Calculated properties

Compound, Space group, Case, Functional, Remark, Result
CuAl2, I4/mcm, "freestanding 1.1-nm-thick (100)-oriented thin film, 11 atomic layers, both faces Al-terminated and cut 1.09 Å above the next Al layer, with 3.5 O atoms/nm² adsorbed in an ordered layer on the top face, 300 K, current along [001]", PBEsol on rescaled r2SCAN geometries, not checked against measurements; partly reconstructed from the ideal cut, Sharvin conductance per width GSh/W at a Fermi-level offset of -0.2 eV 7.61 G₀/nm; Sharvin conductance per width GSh/W at a Fermi-level offset of -0.1 eV 7.56 G₀/nm; Sharvin conductance per width GSh/W at a Fermi-level offset of +0.1 eV 7.10 G₀/nm; Sharvin conductance per width GSh/W at a Fermi-level offset of +0.2 eV 7.55 G₀/nm
a 3-atom Bi cluster on Al(111), -, "lowest form found, unreacted with the surface", RPBE, the same calculation in r2SCAN+rVV10 missed its lab check, binding energy per atom relative to isolated adatoms (positive = bound) -0.14 eV; detachment energy of one atom to an isolated adatom -0.19 eV; Eb = (E_slab + n E_atom − E_cluster/slab)/n 2.38 eV
gaseous W(CO)2(NH3), -, name: amminedicarbonyltungsten, G0W0@ωB97X-D3(BJ)//ωB97X-D3(BJ), not checked against measurements, "IE of occupied level 7, numbered from the top with degenerate levels merged 13.4 eV; IE of occupied level 8, numbered from the top with degenerate levels merged 13.6 eV; IE of occupied level 9, numbered from the top with degenerate levels merged 13.6 eV; IE of occupied level 10, numbered from the top with degenerate levels merged 13.9 eV; IE of occupied level 11, numbered from the top with degenerate levels merged 14.2 eV; IE of occupied level 12, numbered from the top with degenerate levels merged 15.2 eV"
interstitial-type O defect near the interface of an orthorhombic Hf0.5Zr0.5O2(100) layer on non-crystalline Al2O3, -, "4.1 Å into the amorphous Al2O3 from interface 1, bonded to 3 Al at charge 0, bonded to 3 Al at charge -2, Fermi level at the VBM of orthorhombic Hf0.5Zr0.5O2, against O2 molecules", r2SCAN meta-GGA, one site in one model; its depth differs with its charge; not checked against measurements, formation energy (q = -1) 2.61 eV
otherwise clean Si(111)-2×2 with adatoms, -, "reaction I* + H* → HI(g) (recombinative desorption) at an adatom and the nearest rest atom (Si-I and Ge-H), 1.54 nm² cell", HSE06-D3(BJ)//r2SCAN+rVV10, r2SCAN+rVV10 missed its lab check on barriers; no saddle was found, activation energy 2.43 eV
amorphous Ga-Zn-O with Ga:Zn = 5:1, -, "Ga atom (bonded to 5 O; to 4 O without the defect; 2.29 Å from the defect) (the higher in shift of 2 such) at interstitial H (charge -1; as a hydroxyl; nearest metals Ga at 2.3 Å, Ga at 2.3 Å, Zn at 3.0 Å, Ga at 3.0 Å and Ga at 3.1 Å)", r2SCAN meta-GGA, "not checked against measurements; a learned potential made the glass; the structure isn't a minimum in HSE06; metals trap two of the electrons; without the cell's charged background, about 0.2 eV higher per unit of positive charge; with the core hole its sign may differ", "initial-state Ga 1s core-level binding energy shift relative to the Ga average in the defect-free film -0.27 eV; Ga 1s binding energy shift in the initial-state approximation, relative to the same atom without the defect -0.52 eV"
wurtzite-type GaN with calcium substituted on 16.7% and hafnium on 16.7% of the cation sites, -, "(0001) film at 0% biaxial strain, one quasi-random Ga32Ca8Hf8N48 cell, uniform polarization reversal through the layered hexagonal structure", r2SCAN+rVV10, -, cell volume per cation at the saddle point 24.30 Å^3; c/a ratio at the transition state 1.496; calculated electronic band gap (at the transition state) 1.87 eV
Si–N bond cleavage in water of the SiON model cluster Si(OSiH3)2(NH2)–NHSiH3 by HF2⁻ accompanied by NH4⁺, -, "3 further explicit waters, etchant at 1 mol/L, its parts already together, associative path", ωB97M-V/SMD//B3LYP-D4, "this method missed its lab check; probably overstates the barrier, as another protonated group would leave first; ωB97M-V's Si-N barriers are far below those from measured etch rates", "gas-phase electronic component of the free-energy barrier at 25 °C 19.5 kJ/mol; solvation part of ΔG_act (continuum model, T = 25 °C) 20.1 kJ/mol; ΔZPE‡ at 25 °C -6.7 kJ/mol; thermal enthalpy contribution to ΔG‡ at 25 °C 1.1 kJ/mol; ΔG‡ − ΔH‡ at 25 °C (entropic term, −TΔS‡) -2.2 kJ/mol"
gaseous Si(OH)2, -, name: dihydroxosilicon, G0W0@ωB97X-D3(BJ)//ωB97X-D3(BJ), -, "IE of occupied level 1, numbered from the top with degenerate levels merged 9.8 eV; IE of occupied level 2, numbered from the top with degenerate levels merged 12.5 eV; IE of occupied level 3, numbered from the top with degenerate levels merged 13.6 eV; IE of occupied level 4, numbered from the top with degenerate levels merged 13.6 eV; IE of occupied level 5, numbered from the top with degenerate levels merged 14.6 eV; IE of occupied level 6, numbered from the top with degenerate levels merged 18.1 eV"
B-O cleavage by aqueous HF2⁻ etchant in a B(OH)2-OSi(OH)3 cluster model of BSG (borosilicate glass), -, "6 further explicit waters, etchant at 1 mol/L, associative path", r2SCAN-D4/SMD//B3LYP-D4, this method missed its lab check, "G_rel of the reactant complex (RC) at 25 °C, with the infinitely separated reactants set to zero -0.2 kJ/mol; free energy of the B–F bond-forming transition state TS1 relative to the isolated reactants at 25 °C 24.1 kJ/mol; Gibbs free energy of the first intermediate (adduct) relative to the separated reactants at 25 °C -2.9 kJ/mol; second-intermediate free energy referenced to the free reactants (adduct, 25 °C) 14.7 kJ/mol; free energy at 25 °C of the third activated complex (cleavage of the B-O bond) with the separated reactants taken as zero 24.3 kJ/mol; Gibbs energy ΔG of the post-reactive complex relative to the reactants at infinite separation (25 °C) 6.5 kJ/mol"
clean titanium (0001) surface, -, "ordered monolayer of the phosphonic acid C4H11O3P (R-PO(OH)2 → RPO3H* + ½ H2, R = butyl), 3.85 molecules per nm², 2 per cell", r2SCAN+rVV10 on rev-vdW-DF2 geometries, "this kind of calculation missed its lab check; r2SCAN+rVV10's magnetism here may be an artefact; such changes were mostly too negative; without spin, though the layer may be magnetic", WF shift vs. uncoated substrate -2.26 eV
first transition state in the aqueous cleavage of the Si-H bond of Si(SiH3)2(OH)-H (a cluster model of silicon) by water (helped by H3PO4), -, "3 further explicit waters, etchant at 1 mol/L, associative path; at this point: Si-O forms and 2 H transfers", ωB97M-V/SMD//B3LYP-D4, -, WBI(Si–H_leaving) 0.77; net atomic charge of the silicon centre from intrinsic atomic orbitals 0.73 e; IAO charge on the leaving H -0.26 e; Wiberg bond order of the Si–O bond being formed 0.47
amorphous In-Ga-O with In:Ga = 3:1, -, "O atom (bonded to 2 In and 1 Ga; 3.97 Å from the defect) at interstitial H (charge -1; as H on metal; nearest metals Ga at 1.6 Å, Ga at 2.9 Å, In at 2.9 Å, In at 3.0 Å and Ga at 3.2 Å)", LAK on r2SCAN geometries, such values missed their lab check; a learned potential made the glass; usually not the lowest form at this charge, ¹⁷O quadrupolar coupling constant C_Q 4.94 MHz
aqueous cleavage of the Si-Si bond of SiF3-SiH2CH3 (a cluster model of carbon-doped silicon) by water, -, "3 further explicit waters, in pure water, associative path", LC-ωPBE-D3(BJ)/SMD//B3LYP-D4, this method missed its lab check, "G_rel of the reactant complex (RC) at 25 °C, with the infinitely separated reactants set to zero 23.2 kJ/mol; free energy of the Si–O bond-forming transition state TS1 relative to the isolated reactants at 25 °C 22.3 kJ/mol; Gibbs free energy of the first intermediate (adduct) relative to the separated reactants at 25 °C 16.6 kJ/mol; ΔG‡(TS2) with respect to the separated reactants for Si–O bond formation at 25 °C 47.8 kJ/mol; second-intermediate free energy referenced to the free reactants (adduct, 25 °C) 39.3 kJ/mol; Gibbs energy of the third transition state relative to the separated reactants (Si-Si breaks and H transfer, 25 °C) 132.6 kJ/mol"
amorphous In-Zn-O with In:Zn = 1:3, -, "Zn atom (bonded to 4 O at 1.89 to 2.00 Å), defect-free, quenched sample 5", r2SCAN with semicore states, such values missed their lab check; a learned potential made the glass, C_Q(⁶⁷Zn) -22.5 MHz
wurtzite GaN, P63mc, "In_Ga–Be_Ga, charge 0, spin 1/2, about C1 symmetry, nucleus: Be with 3 N at 1.68 to 1.72 Å, part of the defect, 2.67 Å from the atom with the most spin", DD-PBE0 on HSE06 geometries, -, isotropic hyperfine coupling constant for ⁹Be 0.99 MHz; axial component b of the beryllium-9 hyperfine tensor (A∥ = A_iso + 2b) -0.50 MHz; quadrupole interaction constant eQV_zz/h for ⁹Be 2.11 MHz; spin density integrated over the atom's Voronoi cell 0.005 electrons